Simulation summary

Formula & Method & Remark & Migration barrier of the pair of substitutional Ga and a vacancy on Cu sites (along [001]) [eV] & Migration barrier of the pair of substitutional Ga and a vacancy on Cu sites (along [1-30]) [eV] & Migration barrier of the Ga interstitial or interstitialcy (along [001]) [eV] & Migration barrier of the Ga interstitial or interstitialcy (along [1-30]) [eV] \\
\hline
Ga diffusion along the Σ5 (310)[001] symmetric tilt grain boundary in fcc Cu & r2SCAN meta-GGA & this method missed its lab check & 0.63 & 0.76 & 0.47 & 0.72 \\